amorphous La2Si2O7, reaction Si-O + H2O → Si-OH + H-O of one molecule with one Si-O bond, at one 1.59 Å bond picked for a low transition state, with the attacked Si bonded to 4 O, and the leaving O to 1 Si and 2 La at angles of 105° and 141° to the bond / r2SCAN+rVV10 (remark: a learned potential made the glass; other bonds change too) / zero-point correction to the energy of the molecule beside the bond before it reacts (relative to the free gas and the empty glass) 0.06 eV
amorphous phase of SrTiO₃, reaction Sr-O + H2O → Sr-OH + H-O of one molecule with one Sr-O bond, at one 2.59 Å bond picked as typical, with the attacked Sr bonded to 7 O, and the leaving O to 1 Ti and 3 Sr at angles of 89°, 97° and 110° to the bond / r2SCAN+rVV10 (remark: a learned potential made the glass; other bonds change too) / zero-point correction to the energy of the molecule beside the bond before it reacts (relative to the free gas and the empty glass) 0.13 eV
Si₄₀O₇₀ model of amorphous SiOₓ with x = 1.75, reaction Si-Si + HF → Si-F + H-Si of one molecule with one Si-Si bond, at one 2.38 Å bond picked as typical, with the attacked Si bonded to 3 O and 1 Si, and the leaving Si to 3 O and 1 Si at angles of 109°, 110° and 117° to the bond / r2SCAN+rVV10 (remark: the glass is a bond-switching model) / zero-point correction to the energy of the molecule beside the bond before it reacts (relative to the free gas and the empty glass) 0.07 eV / zero-point correction to the reaction energy (from the free gas and the empty glass) 0.09 eV
hydrogenated a-SiC containing 42 atom % H (Si₄₀C₄₄H₆₀ supercell), reaction Si-CH3 + H2O → Si-OH + CH4 of one molecule with one Si-CH3 bond, at one 1.88 Å bond picked as typical, with the attacked Si bonded to 1 H and 3 C, and the leaving C to 3 H and 1 Si at angles of 109°, 111° and 115° to the bond / r2SCAN+rVV10 (remark: the glass is a bond-switching model) / zero-point correction to the energy of the molecule beside the bond before it reacts (relative to the free gas and the empty glass) 0.06 eV / zero-point correction to the transition-state energy (relative to the free gas and the empty glass) -0.04 eV / zero-point correction to the reaction energy (from the free gas and the empty glass, with the by-product removed to the gas) 0.01 eV
hydrogenated amorphous silicon carbon nitride (SiCN:H) with 39 at.% H (model composition Si₃₆N₂₂C₂₈H₅₄), reaction Si-H + H2 → Si-H + H2 of one molecule with one Si-H bond, at one 1.49 Å bond picked for a low transition state, with the attacked Si bonded to 1 H, 2 N and 1 C, and the leaving H to 1 Si / r2SCAN+rVV10 (remark: the glass is a bond-switching model) / zero-point correction to the energy of the molecule beside the bond before it reacts (relative to the free gas and the empty glass) 0.03 eV
regular-density glassy SiO₂ (structure created by bond switching), reaction Si-O + H2O → Si-OH + H-O of one molecule with one Si-O bond, at one 1.63 Å bond picked for a low transition state, with the attacked Si bonded to 4 O, and the leaving O to 2 Si at an angle of 130° to the bond / r2SCAN+rVV10 (remark: the glass is a bond-switching model) / zero-point correction to the energy of the molecule beside the bond before it reacts (relative to the free gas and the empty glass) 0.13 eV / zero-point correction to the transition-state energy (relative to the free gas and the empty glass) 0.01 eV / zero-point correction to the reaction energy (from the free gas and the empty glass) 0.11 eV
methyl-terminated OSG (SiCOH) with Me/Si = 1.0 (Si₂₂C₂₂O₃₃H₆₆ cell), reaction Si-CH3 + H2O → Si-OH + CH4 of one molecule with one Si-CH3 bond, at one 1.84 Å bond picked for a low transition state, with the attacked Si bonded to 3 O and 1 C, and the leaving C to 3 H and 1 Si at angles of 111°, 111° and 112° to the bond / r2SCAN+rVV10 (remark: the glass is a bond-switching model) / zero-point correction to the energy of the molecule beside the bond before it reacts (relative to the free gas and the empty glass) 0.08 eV / zero-point correction to the transition-state energy (relative to the free gas and the empty glass) -0.04 eV / zero-point correction to the reaction energy (from the free gas and the empty glass, with the by-product removed to the gas) 0.03 eV
amorphous Hf2Si2O5N2, reaction Si-N + H2O → Si-OH + H-N of one molecule with one Si-N bond, at one 1.69 Å bond picked as typical, with the attacked Si bonded to 3 O and 1 N, and the leaving N to 2 Si and 1 Hf at angles of 121° and 139° to the bond / r2SCAN+rVV10 (remark: a learned potential made the glass; other bonds change too) / zero-point correction to the energy of the molecule beside the bond before it reacts (relative to the free gas and the empty glass) 0.13 eV
amorphous InGaZnO4, reaction Ga-O + H2 → Ga-H + H-O of one molecule with one Ga-O bond, at one 2.11 Å bond picked as typical, with the attacked Ga bonded to 5 O, and the leaving O to 1 Zn, 2 In and 1 Ga at angles of 98°, 110° and 139° to the bond / r2SCAN+rVV10 (remark: a learned potential made the glass) / zero-point correction to the energy of the molecule beside the bond before it reacts (relative to the free gas and the empty glass) 0.13 eV
hydrogenated amorphous silicon nitride (SiN:H) with 20% H (modelled as Si44N62H26), reaction Si-N + H2 → Si-H + H-N of one molecule with one Si-N bond, at one 1.8 Å bond picked as typical, with the attacked Si bonded to 4 N, and the leaving N to 3 Si at angles of 113° and 140° to the bond / r2SCAN+rVV10 (remark: the glass is a bond-switching model) / zero-point correction to the energy of the molecule beside the bond before it reacts (relative to the free gas and the empty glass) 0.11 eV / zero-point correction to the transition-state energy (relative to the free gas and the empty glass) 0.14 eV / zero-point correction to the reaction energy (from the free gas and the empty glass) 0.29 eV
phosphosilicate glass with one P to eight Si (modelled as Si32P4O74), reaction P-O + HF → P-F + H-O of one molecule with one P-O bond, at one 1.59 Å bond picked for a low product, with the attacked P bonded to 4 O, and the leaving O to 2 P at an angle of 132° to the bond / r2SCAN+rVV10 (remark: the glass is a bond-switching model) / zero-point correction to the energy of the molecule beside the bond before it reacts (relative to the free gas and the empty glass) 0.08 eV / zero-point correction to the reaction energy (from the free gas and the empty glass) 0.11 eV
amorphous Si2N2O, reaction Si-O + H2 → Si-H + H-O of one molecule with one Si-O bond, at one 1.68 Å bond picked for a low product, with the attacked Si bonded to 3 O and 1 N, and the leaving O to 2 Si at an angle of 89° to the bond / r2SCAN+rVV10 (remark: a learned potential made the glass) / zero-point correction to the energy of the molecule beside the bond before it reacts (relative to the free gas and the empty glass) 0.15 eV / zero-point correction to the transition-state energy (relative to the free gas and the empty glass) 0.12 eV
amorphous phase of Si₄O₅N₂, reaction Si-N + H2O → Si-OH + H-N of one molecule with one Si-N bond, at one 1.73 Å bond picked as typical, with the attacked Si bonded to 2 O and 2 N, and the leaving N to 3 Si at angles of 131° and 131° to the bond / r2SCAN+rVV10 (remark: a learned potential made the glass) / zero-point correction to the energy of the molecule beside the bond before it reacts (relative to the free gas and the empty glass) 0.10 eV
organosilicate glass (SiCOH) with two methyl groups to three Si (modelled as Si27C18O45H54), reaction Si-O + H2S → Si-SH + H-O of one molecule with one Si-O bond, at one 1.63 Å bond picked as typical, with the attacked Si bonded to 3 O and 1 C, and the leaving O to 2 Si at an angle of 148° to the bond / r2SCAN+rVV10 (remark: the glass is a bond-switching model) / zero-point correction to the energy of the molecule beside the bond before it reacts (relative to the free gas and the empty glass) 0.07 eV / zero-point correction to the reaction energy (from the free gas and the empty glass) 0.13 eV
hybrid organosilica glass (SiCOH) with CH₂ substituted for one in four bridging oxygens (simulation cell Si₃₂C₁₆O₄₈H₃₂), reaction Si-C + H2O → Si-OH + H-C of one molecule with one Si-C bond, at one 1.84 Å bond picked for a low transition state, with the attacked Si bonded to 2 O and 2 C, and the leaving C to 2 H and 2 Si at angles of 105°, 113° and 122° to the bond / r2SCAN+rVV10 (remark: the glass is a bond-switching model) / zero-point correction to the energy of the molecule beside the bond before it reacts (relative to the free gas and the empty glass) 0.10 eV / zero-point correction to the transition-state energy (relative to the free gas and the empty glass) -0.01 eV / zero-point correction to the reaction energy (from the free gas and the empty glass) 0.14 eV
a-SiBCN (8 at.% H, Si₂₈B₂₄N₅₄C₈H₁₀ supercell), reaction Si-C + NH3 → Si-NH2 + H-C of one molecule with one Si-C bond, at one 1.88 Å bond picked as typical, with the attacked Si bonded to 3 N and 1 C, and the leaving C to 1 B and 3 Si at angles of 77°, 99° and 115° to the bond / r2SCAN+rVV10 (remark: the glass is a bond-switching model; other bonds change too; this glass's gap and easiest reactions may be those of defects; counted from a lower form of the glass) / zero-point correction to the energy of the molecule beside the bond before it reacts (relative to the free gas and the empty glass) 0.17 eV